Computed values

1. KRbZnSe2 (Ima2): r²SCAN0+SOC energy of mixing ΔE_mix (reference states: K2ZnSe2 and Rb2ZnSe2, both in space group Ibam) 4.177 meV per atom